1. CoSi2 [No. 225], antimony diffusion via vacancies, replacing silicon, with a silicon-site vacancy as its partner: RPBE on r2SCAN geometries (remark: not checked against measurements; an upper bound; activation energies built on it missed their lab check) migration barrier (in all three dimensions) 1.58 eV, top of the highest hop in which the guest moves (above the lowest guest-vacancy pair) 1.15 eV
2. diffusion of the interstitial F along the coincidence interface of tetragonal MoSi2(110) with β-Si3N4(0001), matched at 3:1 surface cells, rotated by 29.9°, Si3N4 strained by 3.1% and 2.8%: DFT (PBEsol) (remark: the same calculation in r2SCAN missed its lab check; an idealized interface; some host atoms leave their sites in the lowest form) migration barrier (along [-111]) 1.01 eV, migration barrier (in the plane, perpendicular to [-111]) 1.01 eV, migration barrier in the easiest direction minus the bulk's 0.77 eV, migration barrier in the easiest direction minus the bulk's, plus the segregation energy -3.94 eV